Q: What does DFT-PBEsol give for Li3PTeSe3 (space group #8)?
A: The volume per atom is 24 Å³/atom.